DFT results

ZrTiInN in P-6m2, -0.75% biaxial strain in the (0001) plane / PW91 / density of states within about 0.2 eV of the Fermi level 0.492 states/eV per atom
hexagonal Ag2 Au1 Sn1 in P-6m2, No. 187 / r²SCAN / density of states within about 0.2 eV of the Fermi level 0.401 states/eV per atom / mean Fermi velocity 10.20 10⁵ m/s
CuZn3O4 in Pm / r²SCAN / density of states within about 0.2 eV of the Fermi level 0.540 states/eV per atom
HfTi3N4 in C2/m, +3% biaxial strain in the (001) plane / r²SCAN / density of states within about 0.2 eV of the Fermi level 0.453 states/eV per atom / energy relative to the unstrained cell 30.48 meV/atom / mean in-plane stress, positive in tension 15.51 GPa
trigonal Hf1 N2 W1 in P-3m1, No. 164 / SCAN / density of states within about 0.2 eV of the Fermi level 0.201 states/eV per atom
hexagonal As1 Cl1 Ga2 in P-6m2, No. 187 / LDA / density of states within about 0.2 eV of the Fermi level 0.197 states/eV per atom
epsilon-Fe / r²SCAN / density of states within about 0.2 eV of the Fermi level 1.130 states/eV per atom / mean Fermi velocity 3.911 10⁵ m/s
rhombohedral Hf3 N4 Ta1 in R-3m, No. 166 / vdW-DF-cx / density of states within about 0.2 eV of the Fermi level 0.340 states/eV per atom
Ag3Sn4 in I4/mmm, on the lattice of Ag3In4 / LDA / density of states within about 0.2 eV of the Fermi level 0.467 states/eV per atom
cubic Al4 Ba1 Hf1 in F-43m, No. 216, +2% biaxial strain in the (111) plane / LDA / density of states within about 0.2 eV of the Fermi level 0.729 states/eV per atom
orthorhombic Al1 Bi4 Ca1 Mn2 in Pmm2, No. 25, on the lattice of CaMgMn2Bi4 / r²SCAN (remark: doubtful) / density of states within about 0.2 eV of the Fermi level 0.387 states/eV per atom
rutile WO2 / RPBE (remark: doubtful) / density of states within about 0.2 eV of the Fermi level 0.253 states/eV per atom
tetragonal Nb1 O6 Pb2 Sn1 in P4/mmm, No. 123 / PBE / density of states within about 0.2 eV of the Fermi level 0.373 states/eV per atom
orthorhombic Ge2 Hf1 Ni1 in Pmn21, No. 31, -2.4% uniaxial strain along [001] / PBEsol / density of states within about 0.2 eV of the Fermi level 0.373 states/eV per atom / energy relative to the unstrained cell 6.178 meV/atom / uniaxial stress, positive in tension -5.019 GPa
monoclinic Mo7 Ti1 in P2/m, No. 10, +5.4% shear strain between [100] and [010] / AM05 / density of states within about 0.2 eV of the Fermi level 0.543 states/eV per atom / energy relative to the unstrained cell 18.41 meV/atom / shear stress 6.934 GPa
cubic Cs1 K1 in Pm-3m, No. 221, -3% biaxial strain in the (001) plane / r²SCAN / density of states within about 0.2 eV of the Fermi level 0.918 states/eV per atom / mean Fermi velocity 4.857 10⁵ m/s / energy relative to the unstrained cell -0.067 meV/atom / mean in-plane stress, positive in tension -0.004 GPa
trigonal Cs2 O4 Pb1 Si1 in P-3m1, No. 164 / PBEsol / density of states within about 0.2 eV of the Fermi level 0.503 states/eV per atom
rhombohedral Bi1 Fe2 O6 Ru1 in R3, No. 146, at 5 GPa / PW91 (remark: not the ground state) / density of states within about 0.2 eV of the Fermi level 0.624 states/eV per atom / spin polarisation near the Fermi level -60.27 % / largest spin moment on one atom 3.438 μB
rhombohedral As3 Ga2 In2 N1 in R3m, No. 160 / PBE / density of states within about 0.2 eV of the Fermi level 0.098 states/eV per atom
BaCo2CN in Fmmm, +3% biaxial strain in the (001) plane / PBEsol / density of states within about 0.2 eV of the Fermi level 0.572 states/eV per atom / energy relative to the unstrained cell 38.06 meV/atom / mean in-plane stress, positive in tension 11.63 GPa
BAlPSb in R3m, at 4 GPa / r²SCAN+D3(BJ) / density of states within about 0.2 eV of the Fermi level 0.276 states/eV per atom / mean Fermi velocity 10.14 10⁵ m/s
Co2SSe in P4mm / PBE+D3(BJ) / density of states within about 0.2 eV of the Fermi level 0.997 states/eV per atom / mean Fermi velocity 2.517 10⁵ m/s / spin polarisation near the Fermi level 25.33 % / largest spin moment on one atom 0.227 μB
tetragonal C1 Hf1 N1 Ti1 in P4/mmm, No. 123, +0.5% biaxial strain in the (001) plane / PBE / density of states within about 0.2 eV of the Fermi level 0.294 states/eV per atom / mean Fermi velocity 6.676 10⁵ m/s / energy relative to the unstrained cell 1.038 meV/atom / mean in-plane stress, positive in tension 3.121 GPa
Ni3Fe in I4/mmm / BLYP / density of states within about 0.2 eV of the Fermi level 1.013 states/eV per atom / mean Fermi velocity 2.356 10⁵ m/s / spin polarisation near the Fermi level -68.45 % / largest spin moment on one atom 2.771 μB; vs experimental value: Ni3Fe (Pm-3m): ordered moment = 3 μB (for Fe, ordered alloy, approximate value, neutron scattering)
trigonal N1 Ta2 in P-31m, No. 162 / PW91 / density of states within about 0.2 eV of the Fermi level 0.341 states/eV per atom
GeSi2C2Sn in P3m1 / revPBE / density of states within about 0.2 eV of the Fermi level 0.302 states/eV per atom
monoclinic N5 Nb3 Ta2 in C2/m, No. 12, at 4 GPa / PBEsol / density of states within about 0.2 eV of the Fermi level 0.372 states/eV per atom
Mo1 Re1 Se4, free-standing 2D crystal, on the lattice of MoReS4 / PBEsol / density of states within about 0.2 eV of the Fermi level 0.386 states/eV per atom
SrCaHfAlO6 in F-43m, -1.5% biaxial strain in the (001) plane / optB88-vdW / density of states within about 0.2 eV of the Fermi level 0.436 states/eV per atom
tetragonal P1 Pb1 Se1 Y1 in P4/mmm, No. 123, on the lattice of YPbPS / PBEsol (remark: doubtful) / density of states within about 0.2 eV of the Fermi level 0.054 states/eV per atom
tetragonal Ga2 Ge1 Te4 in I-4m2, No. 119 / PBEsol / density of states within about 0.2 eV of the Fermi level 0.570 states/eV per atom
W3Mo2 in Fmmm / PBEsol / density of states within about 0.2 eV of the Fermi level 0.505 states/eV per atom